DFT results

the gas-phase dissociative ionization e⁻ + Nb(NtBu)Br2 → NbBr2⁺ + NtBu + 2 e⁻ was studied in PBE0-D3(BJ)//ωB97X-D3(BJ) (remark: not checked against measurements), where its thermochemical threshold energy at 0 K equals 13.13 eV.

Within PBE0-D3(BJ)//ωB97X-D3(BJ), the gas-phase dissociative ionization e⁻ + ScMe2(OH) → ScMe2 + OH⁺ + 2 e⁻ (remark: not checked against measurements) is found to have a thermochemical threshold energy at 0 K of 18.29 eV.

the gas-phase dissociative ionization e⁻ + VO(OMe)3 → VO(OMe)2⁺ + OCH3 + 2 e⁻ was studied in r²SCAN-D4//ωB97X-D3(BJ) (remark: not checked against measurements), where its thermochemical threshold energy at 0 K equals 11.58 eV.

the gas-phase ion-pair formation e⁻ + Htfac → CF3C(OH)CHCO⁻ (rearranged) + CH3⁺ + e⁻ (parent molecule: trifluoroacetylacetone (enol)) was studied in r²SCAN-D4//ωB97X-D3(BJ) (remark: not checked against measurements), where its thermochemical threshold energy at 0 K equals 10.25 eV.

Within ωB97M-V//ωB97X-D3(BJ), the gas-phase dissociative electron attachment e⁻ + norbornadiene → C7H7⁻ (SMILES C1=CC2C=C[C]1C2) + H (parent molecule: bicyclo[2.2.1]hepta-2,5-diene) (remark: not checked against measurements) is found to have a thermochemical threshold energy at 0 K of 4.02 eV.

Within ωB97M-V//ωB97X-D3(BJ), the reaction CF3CH2CH3(g) + e⁻ → CF3CH2(g) + CH3⁺(g) + 2e⁻ (parent molecule: 1,1,1-trifluoropropane) is found to have a thermochemical threshold energy at 0 K of 13.74 eV.

Within PBE0-D3(BJ)//ωB97X-D3(BJ), the gas-phase dissociative electron attachment e⁻ + Cu(acac)(SMe2) → Cu(SMe2) + acac⁻ (acac: acetylacetonato) (remark: not checked against measurements) is found to have a thermochemical threshold energy at 0 K of 1.37 eV.

Within PBE0-D3(BJ)//ωB97X-D3(BJ), the gas-phase dissociative ionization e⁻ + Si(iBu)F2 → Si(iBu)F + F⁺ + 2 e⁻ (remark: not checked against measurements) is found to have a thermochemical threshold energy at 0 K of 22.64 eV.

the reaction GeH(OH)2(g) + e⁻ → GeH(OH)(g) + OH⁺(g) + 2e⁻ was studied in CCSD(T)//ωB97X-D3(BJ) (remark: not checked against measurements), where its thermochemical threshold energy at 0 K equals 15.67 eV.

Within ωB97M-V//ωB97X-D3(BJ), the gas-phase dissociative electron attachment e⁻ + AsH2(OMe) → AsH2⁻ + OCH3 (remark: not checked against measurements) is found to have a thermochemical threshold energy at 0 K of 1.58 eV.

the gas-phase dissociative electron attachment e⁻ + PtMe3(OH) → PtMe2(OH)⁻ + CH3 was studied in B2GP-PLYP-D3(BJ)//ωB97X-D3(BJ) (remark: not checked against measurements), where its thermochemical threshold energy at 0 K equals -0.13 eV.

the ion-pair process e⁻ + GeH3(SiH3) → [GeH3]⁻ + [SiH3]⁺ + e⁻ (gas phase) was studied in ωB97M-V//ωB97X-D3(BJ) (remark: not checked against measurements), where its thermochemical threshold energy at 0 K equals 9.45 eV.